DFT results

SnSi4C3Ge2 in Imm2, atomically thin sheet, 1 monolayer by r²SCAN+rVV10 => ⟨dNN⟩ 2.025 angstrom, thickness excluding van der Waals radii 12.18 angstrom, lattice parameter a 3.116 angstrom, unit-cell parameter b 3.228 angstrom